Simulation summary

GaBP2 (#122), (102) surface plane
functional: r2SCAN
valence band maximum below the vacuum level: 5.61 eV

MgRh2Sb (#225), no spin
functional: r²SCAN+rVV10
density: 9.43 g/cm³
cohesive energy per atom: 4.60 eV atom⁻¹
electronic DOS g(E_F): 0.998 per eV per atom